Calculated properties

| Crystal | Case | Functional | Lowest Wiberg bond order from Hf to the ligand's O | Largest Hf–O(ligand) Wiberg bond index | Lowest Hf–O(H2O) WBI | Greatest Hf–Ow Wiberg index among the water ligands |
|---|---|---|---|---|---|---|
| dication [Hf(H3SiO4)2(H2O)6]²⁺ in water | dodecahedral, singlet, ligand bound by 2 O, protonated at O ×6; ligand, in any protonation state: silicate | ωB97M-V/SMD//B3LYP-D4 with no outer waters | 0.75 | 0.77 | 0.31 | 0.36 |